With r2SCAN meta-GGA, we obtain for GdAgZnP2 (space group #156) a maximum local moment m_max of 6.98 μ_B, a μ0M of 0.00 T and an energy by which FM order is favored over the best competing order of -1 meV per magnetic atom.

Calculations on MgCoN (space group #62) with a learned potential, on a structure that the potential relaxed and DFT didn't yield a V_MLIP (MLIP-relaxed geometry, not DFT-relaxed) of 10.75 A^3/atom, a MLFF formation energy E_form of the MLFF-optimised structure without DFT re-optimisation of -0.217 eV/atom and a machine-learned force field energy above the hull of competing phases (MLFF-optimised geometry, not optimised by DFT) of 289 meV/atom.

With r²SCAN+U, we obtain for Sr4FeO5 (space group #71) a density of 5.06 g/cm^3 and an energy above the convex hull of competing phases of 15 meV/atom.

With DFT (PBE), we obtain for BP (space group #186) an energy above the convex hull of competing phases of 2 meV/atom.